First-principles data

r²SCAN run on V5CrGa3N3 in P3m1, (10-11) surface finished: surface energy = 1.57 J/m²